At the HSE06 level, CrS in Cccm, no. 66 shows a calculated minimum direct band gap of 2.73 eV.